Relaxed structures from a DFT study of these cases:
- interstitial N in Cu (Fm-3m)
- interstitial N next to a vacancy of Cu in Cu (Fm-3m)

They can include metastable forms and reference structures, such as a clean host or a free molecule. Learned potentials proposed many of the starting structures, and made any amorphous part.

A periodic cell (216 Cu and 1 N atoms), relaxed in r2SCAN:
217
Lattice="0 10.7276 10.7276 10.7276 0 10.7276 10.7276 10.7276 0" pbc="T T T"
N 1.788 1.788 1.788
Cu 3.602 3.602 3.602
Cu 7.16 3.581 3.581
Cu 5.373 5.373 3.579
Cu 8.94 5.363 3.578
Cu 10.722 7.144 3.581
Cu 3.581 7.16 3.581
Cu 7.152 7.152 3.578
Cu 5.363 8.94 3.578
Cu 8.931 8.931 3.579
Cu 7.144 10.722 3.581
Cu 10.701 10.701 3.602
Cu 12.516 12.516 3.702
Cu 5.373 3.579 5.373
Cu 8.94 3.578 5.363
Cu 3.579 5.373 5.373
Cu 7.154 5.366 5.366
Cu 10.726 5.363 5.363
Cu 8.937 7.15 5.366
Cu 5.366 7.154 5.366
Cu 3.578 8.94 5.363
Cu 7.15 8.937 5.366
Cu 10.724 8.931 5.373
Cu 5.363 10.726 5.363
Cu 8.931 10.724 5.373
Cu 12.516 10.711 5.389
Cu 10.711 12.516 5.389
Cu 14.32 12.516 5.389
Cu 12.516 14.32 5.389
Cu 10.722 3.581 7.144
Cu 8.937 5.366 7.15
Cu 5.366 8.937 7.15
Cu 3.581 10.722 7.144
Cu 3.581 3.581 7.16
Cu 7.152 3.578 7.152
Cu 5.366 5.366 7.154
Cu 3.578 7.152 7.152
Cu 7.152 7.152 7.152
Cu 10.725 7.152 7.152
Cu 8.937 8.937 7.154
Cu 12.516 8.935 7.158
Cu 7.152 10.725 7.152
Cu 10.722 10.722 7.16
Cu 14.309 10.722 7.16
Cu 8.935 12.516 7.158
Cu 12.516 12.516 7.156
Cu 16.096 12.516 7.158
Cu 10.722 14.309 7.16
Cu 12.516 16.096 7.158
Cu 5.363 3.578 8.94
Cu 8.931 3.579 8.931
Cu 3.578 5.363 8.94
Cu 7.15 5.366 8.937
Cu 10.724 5.373 8.931
Cu 5.366 7.15 8.937
Cu 8.937 7.154 8.937
Cu 12.516 7.158 8.935
Cu 3.579 8.931 8.931
Cu 7.154 8.937 8.937
Cu 10.726 8.94 8.94
Cu 14.306 8.94 8.94
Cu 5.373 10.724 8.931
Cu 8.94 10.726 8.94
Cu 12.516 10.727 8.94
Cu 16.091 10.726 8.94
Cu 7.158 12.516 8.935
Cu 10.727 12.516 8.94
Cu 14.304 12.516 8.94
Cu 17.873 12.516 8.935
Cu 8.94 14.306 8.94
Cu 12.516 14.304 8.94
Cu 10.726 16.091 8.94
Cu 12.516 17.873 8.935
Cu 7.144 3.581 10.722
Cu 10.701 3.602 10.701
Cu 5.363 5.363 10.726
Cu 8.931 5.373 10.724
Cu 12.516 5.389 10.711
Cu 3.581 7.144 10.722
Cu 7.152 7.152 10.725
Cu 10.722 7.16 10.722
Cu 14.309 7.16 10.722
Cu 5.373 8.931 10.724
Cu 8.94 8.94 10.726
Cu 12.516 8.94 10.727
Cu 16.091 8.94 10.726
Cu 3.602 10.701 10.701
Cu 7.16 10.722 10.722
Cu 10.728 10.728 10.728
Cu 14.303 10.728 10.728
Cu 17.871 10.722 10.722
Cu 5.389 12.516 10.711
Cu 8.94 12.516 10.727
Cu 12.516 12.516 10.729
Cu 16.092 12.516 10.727
Cu 19.642 12.516 10.711
Cu 7.16 14.309 10.722
Cu 10.728 14.303 10.728
Cu 14.303 14.303 10.728
Cu 8.94 16.091 10.726
Cu 12.516 16.092 10.727
Cu 10.722 17.871 10.722
Cu 12.516 19.642 10.711
Cu 12.516 3.702 12.516
Cu 10.711 5.389 12.516
Cu 14.32 5.389 12.516
Cu 8.935 7.158 12.516
Cu 12.516 7.156 12.516
Cu 16.096 7.158 12.516
Cu 7.158 8.935 12.516
Cu 10.727 8.94 12.516
Cu 14.304 8.94 12.516
Cu 17.873 8.935 12.516
Cu 5.389 10.711 12.516
Cu 8.94 10.727 12.516
Cu 12.516 10.729 12.516
Cu 16.092 10.727 12.516
Cu 19.642 10.711 12.516
Cu 3.702 12.516 12.516
Cu 7.156 12.516 12.516
Cu 10.729 12.516 12.516
Cu 14.303 12.516 12.516
Cu 17.875 12.516 12.516
Cu 21.33 12.516 12.516
Cu 5.389 14.32 12.516
Cu 8.94 14.304 12.516
Cu 12.516 14.303 12.516
Cu 16.092 14.304 12.516
Cu 19.642 14.32 12.516
Cu 7.158 16.096 12.516
Cu 10.727 16.092 12.516
Cu 14.304 16.092 12.516
Cu 17.873 16.096 12.516
Cu 8.935 17.873 12.516
Cu 12.516 17.875 12.516
Cu 16.096 17.873 12.516
Cu 10.711 19.642 12.516
Cu 14.32 19.642 12.516
Cu 12.516 21.33 12.516
Cu 12.516 5.389 14.32
Cu 10.722 7.16 14.309
Cu 8.94 8.94 14.306
Cu 12.516 8.94 14.304
Cu 7.16 10.722 14.309
Cu 10.728 10.728 14.303
Cu 14.303 10.728 14.303
Cu 5.389 12.516 14.32
Cu 8.94 12.516 14.304
Cu 12.516 12.516 14.303
Cu 16.092 12.516 14.304
Cu 19.642 12.516 14.32
Cu 10.728 14.303 14.303
Cu 14.303 14.303 14.303
Cu 17.871 14.309 14.309
Cu 21.429 14.33 14.33
Cu 12.516 16.092 14.304
Cu 16.091 16.091 14.306
Cu 19.658 16.1 14.307
Cu 14.309 17.871 14.309
Cu 17.879 17.879 14.306
Cu 12.516 19.642 14.32
Cu 16.1 19.658 14.307
Cu 14.33 21.429 14.33
Cu 12.516 7.158 16.096
Cu 10.726 8.94 16.091
Cu 8.94 10.726 16.091
Cu 12.516 10.727 16.092
Cu 7.158 12.516 16.096
Cu 10.727 12.516 16.092
Cu 14.304 12.516 16.092
Cu 17.873 12.516 16.096
Cu 12.516 14.304 16.092
Cu 16.091 14.306 16.091
Cu 19.658 14.307 16.1
Cu 14.306 16.091 16.091
Cu 17.877 16.094 16.094
Cu 21.452 16.1 16.1
Cu 12.516 17.873 16.096
Cu 16.094 17.877 16.094
Cu 19.665 17.881 16.094
Cu 14.307 19.658 16.1
Cu 17.881 19.665 16.094
Cu 16.1 21.452 16.1
Cu 12.516 8.935 17.873
Cu 10.722 10.722 17.871
Cu 8.935 12.516 17.873
Cu 12.516 12.516 17.875
Cu 16.096 12.516 17.873
Cu 14.309 14.309 17.871
Cu 17.879 14.306 17.879
Cu 12.516 16.096 17.873
Cu 16.094 16.094 17.877
Cu 19.665 16.094 17.881
Cu 14.306 17.879 17.879
Cu 17.879 17.879 17.879
Cu 21.453 17.879 17.879
Cu 16.094 19.665 17.881
Cu 19.665 19.665 17.877
Cu 17.879 21.453 17.879
Cu 12.516 10.711 19.642
Cu 10.711 12.516 19.642
Cu 14.32 12.516 19.642
Cu 12.516 14.32 19.642
Cu 16.1 14.307 19.658
Cu 14.307 16.1 19.658
Cu 17.881 16.094 19.665
Cu 16.094 17.881 19.665
Cu 19.665 17.877 19.665
Cu 17.877 19.665 19.665
Cu 21.452 19.658 19.658
Cu 19.658 21.452 19.658
Cu 12.516 12.516 21.33
Cu 14.33 14.33 21.429
Cu 21.429 21.429 21.429
Cu 16.1 16.1 21.452
Cu 17.879 17.879 21.453
Cu 19.658 19.658 21.452

A periodic cell (215 Cu and 1 N atoms), relaxed in r2SCAN:
216
Lattice="0 10.7276 10.7276 10.7276 0 10.7276 10.7276 10.7276 0" pbc="T T T"
Cu 7.153 7.153 0
Cu 1.808 3.586 1.808
Cu 5.372 3.58 1.791
Cu 3.581 5.366 1.788
Cu 7.158 5.369 1.787
Cu 5.366 7.152 1.788
Cu 8.945 7.162 1.783
Cu 10.728 8.958 1.774
Cu 8.924 10.705 1.804
Cu 10.728 12.483 1.882
Cu 3.582 3.575 3.582
Cu 7.153 3.579 3.575
Cu 1.788 5.366 3.581
Cu 5.366 5.366 3.576
Cu 8.941 5.369 3.57
Cu 3.577 7.15 3.577
Cu 7.154 7.154 3.574
Cu 10.728 7.153 3.575
Cu 5.363 8.935 3.576
Cu 8.943 8.938 3.577
Cu 12.513 8.938 3.577
Cu 7.143 10.724 3.585
Cu 10.728 10.709 3.595
Cu 8.929 12.51 3.596
Cu 12.526 12.51 3.596
Cu 10.728 14.307 3.594
Cu 1.791 3.58 5.372
Cu 5.364 3.578 5.364
Cu 8.936 3.58 5.355
Cu 3.576 5.366 5.366
Cu 7.151 5.366 5.361
Cu 1.788 7.152 5.366
Cu 5.364 7.151 5.364
Cu 8.94 7.152 5.362
Cu 12.515 7.152 5.362
Cu 3.576 8.935 5.363
Cu 7.151 8.935 5.365
Cu 10.728 8.934 5.374
Cu 5.364 10.723 5.364
Cu 8.936 10.721 5.374
Cu 12.52 10.721 5.374
Cu 7.149 12.514 5.37
Cu 10.728 12.512 5.37
Cu 14.306 12.514 5.37
Cu 8.936 14.308 5.372
Cu 10.728 16.094 5.37
Cu 7.145 3.575 7.145
Cu 8.939 5.366 7.146
Cu 3.585 10.724 7.143
Cu 5.37 12.514 7.149
Cu 16.086 12.514 7.149
Cu 3.575 3.579 7.153
Cu 1.787 5.369 7.158
Cu 5.361 5.366 7.151
Cu 7.151 7.15 7.151
Cu 0 7.153 7.153
Cu 3.574 7.154 7.154
Cu 10.728 7.151 7.153
Cu 5.365 8.935 7.151
Cu 8.939 8.936 7.154
Cu 12.517 8.936 7.154
Cu 7.153 10.723 7.153
Cu 10.728 10.725 7.154
Cu 14.302 10.723 7.153
Cu 8.939 12.515 7.153
Cu 12.516 12.515 7.153
Cu 7.153 14.307 7.153
Cu 10.728 14.304 7.153
Cu 8.941 16.097 7.158
Cu 5.355 3.58 8.936
Cu 8.919 3.586 8.919
Cu 3.57 5.369 8.941
Cu 7.146 5.366 8.939
Cu 10.728 5.367 8.936
Cu 1.783 7.162 8.945
Cu 5.362 7.152 8.94
Cu 8.938 7.151 8.938
Cu 12.517 7.151 8.938
Cu 16.093 7.152 8.94
Cu 3.577 8.938 8.943
Cu 7.154 8.936 8.939
Cu 10.728 8.936 8.94
Cu 14.301 8.936 8.939
Cu 17.878 8.938 8.943
Cu 1.804 10.705 8.924
Cu 5.374 10.721 8.936
Cu 8.941 10.726 8.941
Cu 12.515 10.726 8.941
Cu 16.081 10.721 8.936
Cu 3.596 12.51 8.929
Cu 7.153 12.515 8.939
Cu 10.728 12.515 8.941
Cu 14.302 12.515 8.939
Cu 17.859 12.51 8.929
Cu 5.372 14.308 8.936
Cu 8.941 14.303 8.941
Cu 12.514 14.303 8.941
Cu 7.158 16.097 8.941
Cu 10.728 16.094 8.943
Cu 8.945 17.89 8.945
N 10.728 1.636 10.728
Cu 10.728 3.611 10.728
Cu 8.936 5.367 10.728
Cu 12.519 5.367 10.728
Cu 10.728 7.15 10.728
Cu 3.575 7.153 10.728
Cu 7.153 7.151 10.728
Cu 14.302 7.151 10.728
Cu 5.374 8.934 10.728
Cu 8.94 8.936 10.728
Cu 12.515 8.936 10.728
Cu 16.082 8.934 10.728
Cu 1.774 8.958 10.728
Cu 19.681 8.958 10.728
Cu 3.595 10.709 10.728
Cu 7.154 10.725 10.728
Cu 10.728 10.727 10.728
Cu 14.301 10.725 10.728
Cu 17.86 10.709 10.728
Cu 1.882 12.483 10.728
Cu 5.37 12.512 10.728
Cu 8.941 12.515 10.728
Cu 12.514 12.515 10.728
Cu 16.085 12.512 10.728
Cu 19.573 12.483 10.728
Cu 3.594 14.307 10.728
Cu 7.153 14.304 10.728
Cu 10.728 14.302 10.728
Cu 14.303 14.304 10.728
Cu 17.861 14.307 10.728
Cu 5.37 16.094 10.728
Cu 8.943 16.094 10.728
Cu 12.512 16.094 10.728
Cu 16.085 16.094 10.728
Cu 10.728 17.899 10.728
Cu 10.728 5.367 12.519
Cu 5.362 7.152 12.515
Cu 8.938 7.151 12.517
Cu 12.517 7.151 12.517
Cu 3.577 8.938 12.513
Cu 7.154 8.936 12.517
Cu 10.728 8.936 12.515
Cu 14.301 8.936 12.517
Cu 17.878 8.938 12.513
Cu 5.374 10.721 12.52
Cu 8.941 10.726 12.515
Cu 12.515 10.726 12.515
Cu 16.081 10.721 12.52
Cu 3.596 12.51 12.526
Cu 7.153 12.515 12.516
Cu 10.728 12.515 12.514
Cu 14.302 12.515 12.516
Cu 17.859 12.51 12.526
Cu 8.941 14.303 12.514
Cu 12.514 14.303 12.514
Cu 16.083 14.308 12.519
Cu 19.647 14.314 12.536
Cu 10.728 16.094 12.512
Cu 14.298 16.097 12.515
Cu 17.874 16.094 12.516
Cu 12.51 17.89 12.51
Cu 12.532 21.433 12.532
Cu 10.728 7.151 14.302
Cu 8.939 8.936 14.301
Cu 12.517 8.936 14.301
Cu 7.153 10.723 14.302
Cu 10.728 10.725 14.301
Cu 14.302 10.723 14.302
Cu 5.37 12.514 14.306
Cu 8.939 12.515 14.302
Cu 12.516 12.515 14.302
Cu 16.086 12.514 14.306
Cu 10.728 14.304 14.303
Cu 14.302 14.307 14.302
Cu 17.873 14.303 14.31
Cu 12.515 16.097 14.298
Cu 16.089 16.094 14.304
Cu 19.667 16.094 14.309
Cu 14.301 17.881 14.301
Cu 17.879 17.878 14.304
Cu 16.092 19.663 14.304
Cu 14.313 21.452 14.313
Cu 8.94 7.152 16.093
Cu 10.728 8.934 16.082
Cu 8.936 10.721 16.081
Cu 12.52 10.721 16.081
Cu 7.149 12.514 16.086
Cu 10.728 12.512 16.085
Cu 14.306 12.514 16.086
Cu 12.519 14.308 16.083
Cu 16.091 14.306 16.091
Cu 10.728 16.094 16.085
Cu 14.304 16.094 16.089
Cu 17.879 16.094 16.094
Cu 16.091 17.878 16.091
Cu 14.304 19.663 16.092
Cu 17.879 19.663 16.09
Cu 16.091 21.451 16.091
Cu 8.943 8.938 17.878
Cu 12.513 8.938 17.878
Cu 10.728 10.709 17.86
Cu 8.929 12.51 17.859
Cu 12.526 12.51 17.859
Cu 10.728 14.307 17.861
Cu 14.31 14.303 17.873
Cu 12.516 16.094 17.874
Cu 16.094 16.094 17.879
Cu 14.304 17.878 17.879
Cu 17.882 17.881 17.882
Cu 16.09 19.663 17.879
Cu 17.87 21.452 17.87
Cu 10.728 12.483 19.573
Cu 12.536 14.314 19.647
Cu 10.728 8.958 19.681
Cu 14.309 16.094 19.667
Cu 19.651 21.433 19.651
